DFT results

bare Si(001)-2×1 surface, reaction SiH3Cl(g) → SiH2Cl* + H* (dissociative adsorption) at the two atoms of one dimer (bare Si and bare Si), surface supercell of 2.36 nm² by transition-state theory on r2SCAN+rVV10 (remark: this method missed its lab check on barriers) => log10 of the rate constant of crossing the barrier in s⁻¹ (from the adsorbed state, 800 °C) 11.8, log10 of the rate constant of crossing the barrier in s⁻¹ (from the adsorbed state, 1000 °C) 11.8
non-crystalline SiO$_{2}$ bearing 4.1 surface OH groups per nm², reaction O-H* + AlMe3 → O-AlMe2* + CH4 (first ligand exchange), simulation cell of area 1.45 nm² by transition-state theory on HSE06-D3(BJ)//r2SCAN+rVV10 with a ωB97M-V cluster correction (remark: r2SCAN+rVV10 missed its lab check on barriers; one patch of a glass that a learned potential made) => log10 of the rate constant of crossing the barrier in s⁻¹ (from the adsorbed state, 100 °C) 10.1, log10 of the rate constant of crossing the barrier in s⁻¹ (from the adsorbed state, 200 °C) 10.7, log10 of the rate constant of crossing the barrier in s⁻¹ (from the adsorbed state, 300 °C) 11.1, log10 of the rate constant of crossing the barrier in s⁻¹ (from the adsorbed state, 400 °C) 11.4